Simulation summary

## 4H-SiC, Ca_C defect, 4H polytype, hexagonal (h) C site, charge +3, 1 unpaired electron, Ca relaxed off the site, no free-carrier scattering, 1e20 defects/cm³, averaged over directions
HSE06 (partly with r2SCAN force constants) + T-matrix and Boltzmann transport results
remark: the same calculation in r2SCAN missed its lab check on dopants that give free carriers; the defect's scattering is probably a little low; leaves out scattering by the defect's spin or reorientation; may not be converged in the phonon mesh; rough, as its electronic state depends on the k-points
LTC at 300 K with the defect modelled solely by changes in interatomic force constants: 136 W m⁻¹ K⁻¹